DFT results

Compound & Case & Method & Remark & Lower limit of log10 of the uptake rate on TiN(100) over that on SiO2 (250 °C) & Lower limit of log10 of the uptake rate on TiN(100) over that on SiO2 (350 °C) & Upper limit of log10 of the uptake rate on TiN(100) over that on SiO2 (250 °C) & Upper limit of log10 of the uptake rate on TiN(100) over that on SiO2 (350 °C) \\
\hline
uncovered TiN(100) compared with amorphous SiO2 having an OH density of 4.1 nm⁻² & initial uptake of HfCl4 after the inhibitor 3-hexyne (100 Pa; a layer with a one-molecule gap in each cell wherever it stays), precursor supplied at 10 Pa & transition-state theory on optB88-vdW//r2SCAN+rVV10 (no better than guessing on published processes) & r2SCAN+rVV10 missed its lab check on sticking probabilities; first steps on ideal surfaces, not a film's selectivity; one patch of a glass that a learned potential made; the limits are for a further step that takes 1 s or no time; the slab has a lower form; this approach missed its lab check on selectivity; uptake on TiN(100) may be too high & -8.3 & -9.6 & 0.0 & 0.1 \\